Q: What does r2SCAN+rVV10 give for a t-Hf$_{0.5}$Zr$_{0.5}$O$_2$ (112) slab in vacuum (P42/nmc, 10 cation layers) (indexed on a 3.6 × 3.6 × 5.2 Å cell, Hf and Zr in alternate planes, bare) (remark: not checked against measurements; it may have no barrier to the lower form; only metastable)?
A: The average surface M–O_2c bond length is 2.01 angstrom, the average Bader charge on surface O atoms bonded to 2 cations is -1.25 e, the average surface M–O_3c bond length is 2.11 angstrom and the average Bader charge on surface O atoms bonded to 3 cations is -1.31 e.

Q: What does r2SCAN+rVV10 give for a freestanding (210)-oriented antipolar Pbca ZrO$_2$ thin film with a thickness of 5 cation layers (indexed on a 10.1 × 5.3 × 5.1 Å cell, bare) (remark: not checked against measurements)?
A: The average bond length of 2-fold coordinated O at the surface with the higher vacuum level is 2.01 angstrom, the average Bader charge of O bonded to 2 cations at the surface with the higher vacuum level is -1.27 e, the average bond length of 3-fold coordinated O at the surface with the higher vacuum level is 2.17 angstrom and the average Bader charge of O bonded to 3 cations at the surface with the higher vacuum level is -1.32 e.